Computed values

r²SCAN gives the LaSnO (100) surface (No. 129) (thickness t = 8.1 Å) a mean distance to the nearest neighbour of 2.507 Å, a distance between the film's outermost nuclei of 6.168 Å and a shortest distance between two atoms of 2.257 Å. r2SCAN+D3(BJ)-ATM gives the (010) surface of BaSr2RhO5 (Immm) (5.9 Å film) a density of states within about 0.2 eV of the Fermi level of 0.318 states/eV per atom, a spin polarisation near the Fermi level of -95.45 % and a largest spin moment on one atom of 0.463 μB. HSE06 predicts that CsHF2 (C2/m) (remark: doubtful) has a hole mass (harmonic mean over directions) of 3.580 m_e. PBEsol gives a neutral Cd vacancy (6-fold site) in CdZnSiO4 (No. 8) (simulation box of 28 atoms) (remark: doubtful: the moment doesn't fit the electron count, so bands are partly filled on this k-mesh) a net spin moment of the cell of 1.124 μB and a largest spin moment on one atom of 0.229 μB. LDA gives Sc4RhPt2Zn (No. 166) (remark: doubtful: it includes the strain energy of another functional's geometry) a formation energy of -0.99 eV per atom. HSE06 gives the InTaO4 (001) surface (No. 12) (thickness t = 13.2 Å) an ionization potential of 9.42 eV. HSE06 predicts that Cs2TaBr2Cl2I2 (No. 69) has an energy of mixing from Cs2TaCl4I2 and Cs2TaBr4I2 in the I4/mmm structure of -15.77 meV/atom. HSE06 gives the (110) surface of MgSc5Ni4 (P4/mmm) (4.5 Å film) a calculated band gap of 0.00 eV. LDA predicts that Zn3SiGe2C3S3 (No. 157) has a calculated band gap of 1.38 eV. PBEsol gives the Cu2SnS2Se (110) surface (No. 36) (thickness t = 5.8 Å) a surface energy of 0.43 J/m². HSE06 gives FePtCu (Imm2) a density of states within about 0.2 eV of the Fermi level of 0.345 states/eV per atom, a spin polarisation near the Fermi level of -38.50 % and a largest spin moment on one atom of 3.526 μB. PBEsol predicts that LaIrIn4 (No. 51) (remark: without LO-TO splitting) has a highest zone-center phonon frequency of 234 cm⁻¹.